crystal, symmetry, case, functional, remark, highest-frequency Γ mode without LO–TO splitting [cm-1]
BaAgI5Br, P1, -, HSE06 hybrid DFT, without LO-TO splitting, 166
Pb2Ge3, C2/m, -, r2SCAN meta-GGA, without LO-TO splitting, 250
HgAg2GeSe2Te2, Fmm2, -, PET-MAD-S 1.6 (machine-learned potential), without LO-TO splitting, 234
LaScNi2Sn2, P-3m1, at 3 GPa, HISS, without LO-TO splitting, 252
Rh6La2BC, Fm-3m, on the lattice of Sm2Rh6BC, GGA-PBEsol, without LO-TO splitting, 625
Na2N2C2SO, Pm, -, MACE-MPA-0+D3(BJ) (machine-learned potential), without LO-TO splitting, 2200
Ba2GaNbO6, I4/mmm, on the lattice of Sr2GaNbO6, GGA-PBEsol, without LO-TO splitting, 841
Zr3Co4Ge4, Immm, -0.8% biaxial strain in the (001) plane, r2SCAN meta-GGA, without LO-TO splitting, 307
AlInCu2S4, I-42m, -, r2SCAN meta-GGA, without LO-TO splitting, 452
Sb3Se2, R-3m, -1.2% biaxial strain in the (0001) plane, DFT-LDA, without LO-TO splitting, 179
AlGaIn2Sb3As, P1, -1% biaxial strain in the (001) plane, r2SCAN meta-GGA, without LO-TO splitting, 332
Ga5N2P3, R3m, -, GGA-PBEsol, without LO-TO splitting, 615
PtTe2, P-3m1, -, PET-OMat-S (machine-learned potential), without LO-TO splitting, 170
Ru2SrS4O2, C2, -, MACE-MPA-0 (machine-learned potential), doubtful: it relaxed to a cell whose proportions differ from the given one's by over 8%; without LO-TO splitting, 434
omega-phase Zr, -, -, DFT-LDA, without LO-TO splitting, 148
KBaSb, P63/mmc, -, PET-OMat-S (machine-learned potential), without LO-TO splitting, 168
NbCu2, Immm, -, PET-MAD-S 1.6 (machine-learned potential), doubtful: it relaxed to a cell whose proportions differ from the given one's by over 8%; without LO-TO splitting, 235
GdCuO2, P63/mmc, at 1.5 GPa, GGA-PBEsol, without LO-TO splitting, 731
In6Ir, P4/mmm, -, PET-OMAD-S (machine-learned potential), without LO-TO splitting, 168
Sn2Ge2SSe2Te, Pmm2, -, GGA-PBEsol, without LO-TO splitting, 200
NaK3Se4O10, Pm, on the lattice of K3NaS4O10, GGA-PBEsol, without LO-TO splitting, 870
RbKPdBr4, Pmmm, at 6 GPa, vdW-DF2, without LO-TO splitting, 233
Al2Cu2ZrY, P-6m2, on the lattice of YZrCu2Ga2, r2SCAN meta-GGA, without LO-TO splitting, 342
AlGaS2Se, Cm, +0.5% biaxial strain in the (100) plane, DFT-LDA, without LO-TO splitting, 494
La2Pd2Sn, Immm, -, PET-OMat-S (machine-learned potential), without LO-TO splitting, 144
PdSi, Pm-3m, -, PET-MAD-S 1.6 (machine-learned potential), without LO-TO splitting, 171
MgHg6Se5Te2, R3m, "-2.4% biaxial strain in the (0001) plane, other dimensions held", PET-OMAD-S+D3(BJ) (machine-learned potential), without LO-TO splitting, 337
Y2CBr2, R-3m, +3.6% shear strain between [11-20] and [0001], r²SCAN+D3(BJ), without LO-TO splitting, 516
HgMgTe2, I-42d, at 3 GPa, HSE06 hybrid DFT, without LO-TO splitting, 283
PbSrF6, R-3, -, r2SCAN meta-GGA, without LO-TO splitting, 520
BaRhSiO6, P312, -, r2SCAN meta-GGA, without LO-TO splitting, 712
GaAl2B2P5, Imm2, -, GGA-PBEsol, without LO-TO splitting, 678